Calculated properties

At the r2SCAN meta-GGA level, Sb3As5Te6 in Pm, no. 6 shows a volume of 29 Å³ per atom. At the DFT (PBEsol) level, the (110) surface of RuPdP in F-43m (7.8 Å film) shows a surface energy of 1.8 J/m².